Simulation summary

HfO₂/SiO₂ on strained Si₀.₅Ge₀.₅(001) lattice-matched in plane to Si, mean line of the regular Hf atoms inside the amorphous HfO2 in a stack
functional: r2SCAN ΔSCF on HSE06 geometries
remark: one small model of the interface; the alloy is an ordered stand-in
difference of the Hf 4f binding energy from that of gaseous HfF4 (the solid's counted from the valence band maximum of Si0.5Ge0.5, and the gas's from the vacuum level): -7.53 eV